Simulation summary

a 4-layer stack of WSe2 in AbA CaC AbA BaB stacking, sites lettered from the bottom, anions in capitals by r2SCAN+rVV10 (remark: not checked against measurements) → fraction of the CBM probability density in layer 1 from the bottom 13 %, fraction of the CBM probability density in layer 2 from the bottom 39 %, fraction of the CBM probability density in layer 3 from the bottom 33 %, fraction of the CBM probability density in layer 4 from the bottom 15 %
a 4-layer stack of MoSe2 in AbA BcB CbC AcA stacking, sites lettered from the bottom, anions in capitals by HSE06 on r2SCAN+rVV10 geometries (remark: not checked against measurements) → fraction of the CBM probability density in layer 1 from the bottom 16 %, fraction of the CBM probability density in layer 2 from the bottom 34 %, fraction of the CBM probability density in layer 3 from the bottom 34 %, fraction of the CBM probability density in layer 4 from the bottom 16 %
a 4-layer stack of BN in Ab Bc Cb Ac stacking, sites lettered from the bottom, anions in capitals by r2SCAN+rVV10 (remark: not checked against measurements) → fraction of the CBM probability density in layer 1 from the bottom 10 %, fraction of the CBM probability density in layer 2 from the bottom 40 %, fraction of the CBM probability density in layer 3 from the bottom 40 %, fraction of the CBM probability density in layer 4 from the bottom 10 %
a 4-layer stack of H-MoTe2 in AbA CaC AbA BcB stacking, sites lettered from the bottom, anions in capitals by rev-vdW-DF2 with spin-orbit coupling (remark: not checked against measurements) → fraction of the CBM probability density in layer 1 from the bottom 17 %, fraction of the CBM probability density in layer 2 from the bottom 48 %, fraction of the CBM probability density in layer 3 from the bottom 28 %, fraction of the CBM probability density in layer 4 from the bottom 7 %
a 4-layer stack of MoS2 in AbA BcB CaC AcA stacking, sites lettered from the bottom, anions in capitals by r2SCAN+rVV10 (remark: not checked against measurements) → fraction of the CBM probability density in layer 1 from the bottom 100 %, fraction of the CBM probability density in layer 2 from the bottom 0.00 %, fraction of the CBM probability density in layer 3 from the bottom 0.00 %, fraction of the CBM probability density in layer 4 from the bottom 0.00 %
4-layer-thick WS2 film with an AbA/CaC/AbA/BaB layer sequence, sites lettered from the bottom, anions in capitals by r2SCAN+rVV10 (remark: not checked against measurements) → fraction of the CBM probability density in layer 1 from the bottom 13 %, fraction of the CBM probability density in layer 2 from the bottom 40 %, fraction of the CBM probability density in layer 3 from the bottom 33 %, fraction of the CBM probability density in layer 4 from the bottom 14 %